{"compound": "B2 RhZr", "method": "SOGGA11", "density of states within about 0.2 eV of the Fermi level [states/eV per atom]": 0.961, "mean Fermi velocity [10⁵ m/s]": 5.373}
{"compound": "TiMoSi2", "space_group": "C2/m", "system": "on the lattice of TiNbSi2", "method": "MS-B86bl", "density of states within about 0.2 eV of the Fermi level [states/eV per atom]": 0.662, "mean Fermi velocity [10⁵ m/s]": 4.613}
{"compound": "PdNiGe", "space_group": "P4/nmm, no. 129", "method": "r2SCAN", "density of states within about 0.2 eV of the Fermi level [states/eV per atom]": 0.161, "Drude plasma energy (mean over directions) [eV]": 3.405, "Drude plasma energy (in the basal plane) [eV]": 3.470, "Drude plasma energy (along c) [eV]": 3.271, "resistivity times mean free path, ρλ (mean over directions) [10⁻¹⁶ Ω m²]": 27.48, "resistivity times mean free path, ρλ (in the basal plane) [10⁻¹⁶ Ω m²]": 25.75}
{"compound": "Ag₃Cu", "space_group": "P6₃/mmc, no. 194", "system": "constrained to the Pt₃Cu lattice", "method": "SOGGA", "density of states within about 0.2 eV of the Fermi level [states/eV per atom]": 0.315}
{"compound": "In₃NPAs", "space_group": "P3m1, no. 156", "method": "LDA", "density of states within about 0.2 eV of the Fermi level [states/eV per atom]": 0.121}
{"compound": "NiAgIn", "space_group": "F4̄3m, no. 216", "method": "HSE06", "density of states within about 0.2 eV of the Fermi level [states/eV per atom]": 0.410, "mean Fermi velocity [10⁵ m/s]": 9.736, "shear modulus (Hill average) [GPa]": 14.85, "Young's modulus (Hill average) [GPa]": 42.14, "elastic constant C11 [GPa]": 113.4, "elastic constant C12 [GPa]": 73.71}
{"compound": "W₂IrNi", "space_group": "P4/mmm, no. 123", "method": "WC", "density of states within about 0.2 eV of the Fermi level [states/eV per atom]": 0.592, "mean Fermi velocity [10⁵ m/s]": 4.525}
{"compound": "VNbRh₆", "space_group": "P4/mmm, no. 123", "method": "optB86b-vdW", "density of states within about 0.2 eV of the Fermi level [states/eV per atom]": 0.571}
{"compound": "Mg₂Ti₃Ag", "space_group": "P4/mmm, no. 123", "method": "PBEsol", "remark": "doubtful: it relaxed to a cell whose proportions differ from the given one's by over 8%", "density of states within about 0.2 eV of the Fermi level [states/eV per atom]": 1.104, "spin polarisation near the Fermi level [%]": 0.21, "elastic constant C11 [GPa]": 77.15, "elastic constant C12 [GPa]": 94.85, "elastic constant C13 [GPa]": 75.61, "elastic constant C33 [GPa]": 88.91}
{"compound": "Y₃AuCu₂", "space_group": "P4/mmm, no. 123", "method": "LDA (VWN)", "density of states within about 0.2 eV of the Fermi level [states/eV per atom]": 0.595}
{"compound": "TiAl₂", "space_group": "Cmcm, no. 63", "method": "LDA", "density of states within about 0.2 eV of the Fermi level [states/eV per atom]": 0.744}
{"compound": "ZrNbSn", "space_group": "I4/mmm, no. 139", "system": "+3% (110) biaxial strain, out-of-plane dimension fixed", "method": "MS0", "density of states within about 0.2 eV of the Fermi level [states/eV per atom]": 0.573, "energy relative to the unstrained cell [meV/atom]": 36.20, "mean in-plane stress, positive in tension [GPa]": 8.920}
{"compound": "MgV₃N", "space_group": "Pm3̄m, no. 221", "method": "HSE06", "density of states within about 0.2 eV of the Fermi level [states/eV per atom]": 0.966}
{"compound": "B11 TiCu", "system": "biaxially strained by +1.2% in the (100) plane", "method": "r2SCAN", "density of states within about 0.2 eV of the Fermi level [states/eV per atom]": 0.591, "mean Fermi velocity [10⁵ m/s]": 3.906, "energy relative to the unstrained cell [meV/atom]": 2.353, "mean in-plane stress, positive in tension [GPa]": 2.045}
{"compound": "Ge₂S₃Te", "space_group": "P3m1, no. 156", "method": "LDA", "density of states within about 0.2 eV of the Fermi level [states/eV per atom]": 0.388}
{"compound": "Nb₅VIn₂", "space_group": "I4/mmm, no. 139", "method": "r2SCAN+SOC", "density of states within about 0.2 eV of the Fermi level [states/eV per atom]": 0.556}